Computed values

1. heavily doped β-Ga₂O₃ (C2/m) in which Se occupies 1.11% of the O positions (N_Se = 6.3×10²⁰ cm⁻³), periodic neutral doping, site next to 3 Ga atoms (1 tetrahedral), host r2SCAN lattice, without spin-orbit coupling: TASK on r2SCAN geometries (remark: not checked against measurements) calculated band centre of the Se p gap band above the VBM 0.74 eV, calculated bottom of the Se p level in the gap, above the valence band edge 0.63 eV, calculated top of the Se p impurity level in the band gap, relative to the valence band maximum 0.85 eV, fractional occupation of the Se p impurity level within the gap 100 %, Se share of the in-gap Se p level 37 %
2. IGZO (InGaZnO₄) (P2/m, monoclinic), Re substitutional on Ga, Ga and Zn ordered in rows, charge +1, spin 3/2, about C1 symmetry, nucleus: O with 1 Ga at 1.87 Å, 1 Re at 1.99 Å and 1 Zn at 2.08 Å, 1.99 Å from the atom with the most spin: DD-PBE0 on HSE06 geometries ¹⁷O A_iso -22.2 MHz, ¹⁷O anisotropic hfi parameter (A∥ − a)/2 4.08 MHz, quadrupolar coupling constant χ of oxygen-17 5.19 MHz, Voronoi spin population of the atom 0.146 electrons